Calculated properties

According to PBEsol + transition-state theory with r2SCAN vibrations, YSi [Cmcm] (0.2 at.% excess Y) (remark: the same calculation in r2SCAN missed its lab check on diffusion in compounds; a lower path may exist) has an activation energy for net-transport (non-tracer) diffusion of whole formula units along the b axis at 300 °C of 4.86 eV, a log10 of the mass-transport (not tracer) diffusion coefficient of whole formula units in cm²/s at 100 °C along the b axis of -66.0, a log10 of the mass-transport (not tracer) diffusion coefficient of whole formula units in cm²/s at 300 °C along the b axis of -43.0 and a log10 of the mass-transport (not tracer) diffusion coefficient of whole formula units in cm²/s at 400 °C along the b axis of -36.7. According to r2SCAN + transition-state theory with r2SCAN vibrations, TiSi2 [Cmcm, #63] (Ti-rich by 0.2 at.%) (remark: this method missed its lab check on diffusion in compounds; leaves out a mechanism that could be faster; a lower path may exist) has an activation energy for net-transport (non-tracer) diffusion of whole formula units along the b axis at 300 °C of 5.95 eV, a log10 of the mass-transport (not tracer) diffusion coefficient of whole formula units in cm²/s at 100 °C along the b axis of -75.7, a log10 of the mass-transport (not tracer) diffusion coefficient of whole formula units in cm²/s at 300 °C along the b axis of -47.8, a log10 of the mass-transport (not tracer) diffusion coefficient of whole formula units in cm²/s at 400 °C along the b axis of -40.0, a pre-exponential factor of the net-transport (non-tracer) diffusion coefficient of whole formula units along the b axis of 40000 cm²/s and a pressure-derived activation volume V_a of the formula-unit mass-transport diffusivity (non-tracer), along [010] of 2.16 atomic volumes. At the PBEsol + transition-state theory with r2SCAN vibrations level, Pt2Al3 [P-3m1, #164] (Al-rich by 0.2 at.%) (remark: the same calculation in r2SCAN missed its lab check on diffusion in compounds; a lower path may exist) shows an E_a(D_f.u., ∥ c, 300 °C) for net transport of whole formula units, non-tracer of 3.51 eV, a lg(D_∥c/(cm²/s)) for net, non-tracer transport of complete formula units, T = 100 °C of -48.7, a lg(D_∥c/(cm²/s)) for net, non-tracer transport of complete formula units, T = 300 °C of -32.1 and a lg(D_∥c/(cm²/s)) for net, non-tracer transport of complete formula units, T = 400 °C of -27.5. According to PBEsol + transition-state theory with r2SCAN vibrations, VSi2 [P6222] (stoichiometric crystal) (remark: the same calculation in r2SCAN missed its lab check on diffusion in compounds; leaves out a mechanism that could be faster; a lower path may exist) has a local Arrhenius slope −k_B ∂ln D/∂(1/T) at 300 °C for net-transport, non-tracer D of whole formula units within the basal plane of 6.93 eV, a base-10 logarithm of the in-plane (basal) formula-unit diffusion coefficient for net, non-tracer transport, in cm²/s, at 100 °C of -91.5, a base-10 logarithm of the in-plane (basal) formula-unit diffusion coefficient for net, non-tracer transport, in cm²/s, at 300 °C of -58.9 and a base-10 logarithm of the in-plane (basal) formula-unit diffusion coefficient for net, non-tracer transport, in cm²/s, at 400 °C of -49.8. According to PBEsol + transition-state theory with r2SCAN vibrations, Ni5Al3 [Cmmm, #65] (ideal stoichiometry, b axis longer than a axis) (remark: the same calculation in r2SCAN missed its lab check on diffusion in compounds; a lower path may exist) has an E_a(D_f.u., ∥ c, 300 °C) for net transport of whole formula units, non-tracer of 2.94 eV, a lg(D_∥c/(cm²/s)) for net, non-tracer transport of complete formula units, T = 100 °C of -40.6, a lg(D_∥c/(cm²/s)) for net, non-tracer transport of complete formula units, T = 300 °C of -26.8 and a lg(D_∥c/(cm²/s)) for net, non-tracer transport of complete formula units, T = 400 °C of -22.9. At the RPBE + transition-state theory with r2SCAN vibrations level, PtAl2 [Fm-3m, #225] (no deviation from stoichiometry) (remark: the same calculation in r2SCAN missed its lab check on diffusion in compounds; a lower path may exist) shows an E_a of the formula-unit net-transport diffusivity (not tracer) at 300 °C of 2.93 eV, a log10[D_f.u. (cm² s⁻¹)] for net mass transport of complete formula units, not tracer diffusion, at 100 °C of -40.7, a log10[D_f.u. (cm² s⁻¹)] for net mass transport of complete formula units, not tracer diffusion, at 300 °C of -26.9 and a log10[D_f.u. (cm² s⁻¹)] for net mass transport of complete formula units, not tracer diffusion, at 400 °C of -23.1. According to RPBE + transition-state theory with r2SCAN vibrations, TiSi [Pnma, #62] (no deviation from stoichiometry) (remark: the same calculation in r2SCAN missed its lab check on diffusion in compounds; leaves out a mechanism that could be faster; a lower path may exist) has an activation energy for net-transport (non-tracer) diffusion of whole formula units along the b axis at 300 °C of 4.68 eV, a log10 of the mass-transport (not tracer) diffusion coefficient of whole formula units in cm²/s at 100 °C along the b axis of -62.9, a log10 of the mass-transport (not tracer) diffusion coefficient of whole formula units in cm²/s at 300 °C along the b axis of -40.8 and a log10 of the mass-transport (not tracer) diffusion coefficient of whole formula units in cm²/s at 400 °C along the b axis of -34.7. At the r2SCAN + transition-state theory with r2SCAN vibrations level, CaSi [Cmcm, #63] (Ca-rich by 0.2 at.%) (remark: this method missed its lab check on diffusion in compounds; a lower path may exist; uses lower magnetic states in which it wasn't relaxed) shows an activation energy for net-transport (non-tracer) diffusion of whole formula units along the b axis at 300 °C of 3.69 eV, a log10 of the mass-transport (not tracer) diffusion coefficient of whole formula units in cm²/s at 100 °C along the b axis of -50.1, a log10 of the mass-transport (not tracer) diffusion coefficient of whole formula units in cm²/s at 300 °C along the b axis of -32.7, a log10 of the mass-transport (not tracer) diffusion coefficient of whole formula units in cm²/s at 400 °C along the b axis of -27.8, a pre-exponential factor of the net-transport (non-tracer) diffusion coefficient of whole formula units along the b axis of 0.6 cm²/s and a pressure-derived activation volume V_a of the formula-unit mass-transport diffusivity (non-tracer), along [010] of 1.25 atomic volumes. According to r2SCAN + transition-state theory with r2SCAN vibrations, Al3Nb [I4/mmm] (0.2 at.% excess Nb, D022 structure) (remark: this method missed its lab check on diffusion in compounds; leaves out a mechanism that could be faster; uses lower magnetic states in which it wasn't relaxed; a lower path may exist) has an E_a(D_f.u., ∥ c, 300 °C) for net transport of whole formula units, non-tracer of 2.93 eV, a lg(D_∥c/(cm²/s)) for net, non-tracer transport of complete formula units, T = 100 °C of -42.7, a lg(D_∥c/(cm²/s)) for net, non-tracer transport of complete formula units, T = 300 °C of -28.9, a lg(D_∥c/(cm²/s)) for net, non-tracer transport of complete formula units, T = 400 °C of -25.1, a D_0 for net transport of whole formula units (not tracer), ∥ c of 0.0007 cm²/s and an activation volume of the effective mass-transport diffusion coefficient of complete formula units, non-tracer, ∥ c of 0.87 atomic volumes. At the PBEsol + transition-state theory with r2SCAN vibrations level, Zr2Si [I4/mcm, #140] (Si-rich by 0.2 at.%) (remark: the same calculation in r2SCAN missed its lab check on diffusion in compounds; a lower path may exist) shows an E_a(D_f.u., ∥ c, 300 °C) for net transport of whole formula units, non-tracer of 4.00 eV, a lg(D_∥c/(cm²/s)) for net, non-tracer transport of complete formula units, T = 100 °C of -57.9, a lg(D_∥c/(cm²/s)) for net, non-tracer transport of complete formula units, T = 300 °C of -39.0 and a lg(D_∥c/(cm²/s)) for net, non-tracer transport of complete formula units, T = 400 °C of -33.8. At the RPBE + transition-state theory with r2SCAN vibrations level, Ta2Si [I4/mcm] (0.2 at.% excess Si) (remark: the same calculation in r2SCAN missed its lab check on diffusion in compounds; a lower path may exist) shows a local Arrhenius slope −k_B ∂ln D/∂(1/T) at 300 °C for net-transport, non-tracer D of whole formula units within the basal plane of 4.48 eV, a base-10 logarithm of the in-plane (basal) formula-unit diffusion coefficient for net, non-tracer transport, in cm²/s, at 100 °C of -65.4, a base-10 logarithm of the in-plane (basal) formula-unit diffusion coefficient for net, non-tracer transport, in cm²/s, at 300 °C of -44.3 and a base-10 logarithm of the in-plane (basal) formula-unit diffusion coefficient for net, non-tracer transport, in cm²/s, at 400 °C of -38.5.